Simulation summary

Task: estimate the transition-state theory on r2SCAN+rVV10 (no better than guessing on published processes) result for the initial uptake of bis(ethylcyclopentadienyl)ruthenium after the inhibitor methanesulfonic acid (100 Pa; a layer with a one-molecule gap in each cell wherever it stays, which leaves SiOCH with none) on clean Cu(111) vs. SiOCH modelled as methylated a-SiO2 with 2.8 Si-CH3/nm² and 1.4 OH/nm² (precursor partial pressure 10 Pa) (remark: this method missed its lab check on sticking probabilities; first steps on ideal surfaces, not a film's selectivity; one patch of a glass that a learned potential made; the slab may have a lower form; this approach missed its lab check on selectivity; uptake on Cu(111) is rough; uptake on SiOCH may be too high).
Answer: decadic logarithm of the uptake rate ratio r(Cu(111))/r(SiOCH) at 250 °C 6.2